First-principles data

Q: What does SevenNet-l3i5 (machine-learned potential) give for rhombohedral Al2NP [R3m] (remark: without LO-TO splitting)?
A: The highest optical phonon frequency at Γ is 594 cm-1.